Calculated properties

* monoclinic B2HfNiO6 in #15: r2SCAN+U average volume per atom 9 A^3/atom